First-principles data

r²SCAN predicts that La2CBr (P63/mmc) has a spin polarization of the current (negative for minority spin) of 0.0 %, a ħω_p (minimum over directions) of 0.52 eV, a largest principal plasma frequency of 3.79 eV, a ρ × λ of 23.7 10⁻¹⁶ Ω m², a best-axis ρλ product of 16.0 10⁻¹⁶ Ω m² and a ρ × λ (worst-case axis) of 719.6 10⁻¹⁶ Ω m².
a learned potential, harmonic, on a structure that the potential relaxed and DFT didn't predicts that LiWO4H (P21/c) has a wavenumber of the lowest-lying q = 0 optical phonon computed with an ML potential (negative for an unstable mode) of 37 1/cm, an ω_max(Γ) (MLIP, no LO-TO splitting) of 3665 1/cm, a minimum phonon frequency over cell-doubling q-points with a machine-learned interatomic potential (negative values denote imaginary frequencies) of 23 1/cm, a largest imaginary phonon frequency from a machine-learning potential (given as negative, 0 if none) of 0 1/cm, a MLIP maximum phonon frequency of 3667 1/cm and an average phonon frequency from a machine-learning interatomic potential of 585 1/cm.
r²SCAN gives Sr2SeS (R-3m) a CBM effective mass of 0.41 m_0.
r²SCAN predicts that Po2TeO6 (P-3m1) has a magnetization M of 0.0 μB per atom.
r²SCAN predicts that sodium titanium rhenium oxide (Na3Ti2ReO9) (P21/c) (without spin polarization) has a density ρ of 5.02 g/cm³ and a cohesive energy (E_coh) of 5.56 eV/atom.
HSE06 gives beryllium thorium oxide (BeThO3) (Pm-3m) a mean atomic volume of 10 Å3/atom.
r2SCAN+rVV10 predicts that Sn5SiO4(PO4)2 (P21) has a mean refractive index change per unit pressure of 32.36 10⁻³ per GPa, a maximum stress-optic coefficient of 8.06 per TPa, a highest AO figure of merit for longitudinal acoustic waves of 29.67 10⁻¹⁵ s³/kg and a maximum n⁷p²/(ρv) for Brillouin scattering of 533 10⁻⁹ m² s/kg.
r²SCAN predicts that rutile IrO2 has an α_sol (flat surface) of 60 % and a luminous transmittance in daylight (200 nm film) of 5 %.
HSE06 predicts that sodium platinum oxide (Na2PtO3) (C2/m) has a calculated Eg (direct) of 3.39 eV.
r²SCAN predicts that NaLi3(SO4)2 (P3) has a low-frequency dielectric constant of 7.
r²SCAN predicts that LaPt6B2 (P6/mmm) has a magnetization M of 0.0 μB per atom.
r²SCAN predicts that yttrium thorium phosphide (YThP2) (R-3m) has a density ρ of 6.60 g/cm³, a signed distance to the hull of all other phases (positive above) of 6 meV/atom, a cohesive energy (E_coh) of 6.02 eV/atom and a density of states at the Fermi energy of 0.35 per eV per atom.
r²SCAN predicts that titanium manganese cobalt germanide (TiMnCo3Ge) (P3m1) has a mean atomic volume of 12 Å3/atom.
HSE06 gives WTeO5 (Cc) a calculated Eg (direct) of 3.56 eV.
r2SCAN+rVV10 gives Rb2Zn2AsP (P-6m2) a density ρ of 4.22 g/cm³, a signed distance to the hull of all other phases (positive above) of 7 meV/atom and a cohesive energy (E_coh) of 2.49 eV/atom.
HSE06 predicts that Sn3IrPO4 (R3) has a calculated Eg (direct) of 2.00 eV.